Calculated properties

Crystal & Symmetry & Functional & Remark & ΔE_f [eV atom⁻¹] & observed \\
\hline
TiAg₂In & P2/m, No. 10 & vdW-DF & - & 0.08 & - \\
HgBr₃ & C2, No. 5 & DFT-r2SCAN & doubtful: it relaxed to a cell whose proportions differ from the given one's by over 8% & -0.53 & - \\
YCuAu₂ & I4/mmm, No. 139 & DFT-HSE06 & - & -0.54 & - \\
La₃Zn₂Ge & Cmmm, No. 65 & BEEF-vdW & - & -0.50 & - \\
BaAuSn & P-6m2 & DFT (LDA) & - & -0.73 & - \\
La₃PS₂ & Immm, No. 71 & DFT-PBEsol & - & -2.07 & - \\
ordered Hf₀.₅Zr₀.₅N & P3̄m1, No. 164 & LAK & - & -1.80 & - \\
Ge₄S₃SeTe₄ & P3m1, No. 156 & BEEF-vdW & - & -0.01 & - \\
ZnSnO₃ & C2/m, No. 12 & r2SCAN+rVV10 & - & -1.75 & - \\
ordered SnS₁.₇₅Te₀.₂₅ & Pm, No. 6 & HSE06+D3(BJ) & - & -0.53 & - \\
Cd₂Mg₃ZnTe₆ & P1, No. 1 & DFT (LDA) & doubtful: it includes the strain energy of another functional's geometry & -0.59 & - \\
Cd₅ZnTe₃SSe₂ & Cm, No. 8 & DFT-HSE06 & - & -0.67 & - \\
YNi₂Ga & R3̄m, No. 166 & BLYP & - & -0.56 & - \\
Na₂InSbI₆ & R3, No. 146 & DFT (LDA) & - & -1.22 & - \\
V₂IrC & R3̄m, No. 166 & DFT (LDA) & doubtful: it includes the strain energy of another functional's geometry & -0.57 & - \\
alpha-NaAlO₂ & R3̄m, No. 166 & RPA@r2SCAN & - & -2.88 & NaAlO2 (Pna21): formation enthalpy = -1133 kJ/mol (298 K) \\
LaTiZnGe₂ & I4̄m2, No. 119 & SCAN & doubtful: it includes the strain energy of another functional's geometry & -0.68 & - \\
GaBPSb & I212121 & r2SCAN+SOC & - & -0.03 & - \\
AgAlSTe & I212121 & DFT-PBEsol & - & -0.49 & - \\
NbV₂MoB₄ & Amm2, No. 38 & r2SCAN+D3(BJ) & - & -0.81 & - \\
B₄As₃P & Cm, No. 8 & RPA@r2SCAN & - & -0.22 & - \\
YZrAl₄ & F4̄3m, No. 216 & AM05 & - & -0.53 & - \\
RuRhNiAl3 & P4mm & DFT (LDA) & - & -0.84 & - \\
CaCo₂SiPb & I4mm, No. 107 & DFT-r2SCAN & - & -0.20 & - \\